Compound & System & Functional & Remark & Result \\
\hline
OH-terminated m-HfO2(001) (7.6 bridging OH nm⁻²) & F atom (bonded to Si; F-Si 1.64 Å) of intact adsorbed SiF4, adsorbed at an areal density of 0.95/nm² & r²SCAN ΔSCF on r²SCAN+rVV10 geometries & its lab check passed, but had no case like this & core-level F 1s binding energy (from the vacuum level of the adsorbate-free surface, calibrated to one measured line) 690.68 eV \\
(2×1)-reconstructed Ge(100) surface with one Ge–OH and one Ge–H per dimer, all Ge–OH on the same side of the row & F atom (bonded to Ge of the surface; one of 2 alike) of reacted F2 (split into 2 × F (on Ge)), adsorbed at an areal density of 0.78/nm² & HSE06 ΔSCF on r²SCAN+rVV10 geometries & other products may be lower & core-level F 1s binding energy (from the vacuum level of the adsorbate-free surface, calibrated to one measured line) 689.08 eV \\
TiN(001)/a-ZrO2/TiN(001) stack with 5.2 extra O atoms per nm² & added F atom (bonded to 1 Ti at 2.10 Å and 2 Zr at 2.24 to 2.29 Å; 1.9 Å into the amorphous ZrO2 from the electrode's outer plane) at F on O's site (1.9 Å into the amorphous ZrO2 from the electrode's outer plane) in a stack & r²SCAN ΔSCF & atoms' shifts narrowly missed their lab check; one small model of the interface; the oxide's binding energies are probably too high & core-level F 1s binding energy (from the Fermi level, calibrated to one measured line) 685.76 eV \\
GaN(10-10) (clean surface) & F atom (bonded to W, and to Ga of the surface; F-W 2.17 Å, F-surface Ga 1.92 Å) of intact adsorbed WF6, adsorbed at an areal density of 1.01/nm² & r²SCAN ΔSCF on r²SCAN+rVV10 geometries & its lab check passed, but had no case like this; partly dissociated, with a bond stretched by over 18% & core-level F 1s binding energy (from the vacuum level of the adsorbate-free surface, calibrated to one measured line) 690.03 eV \\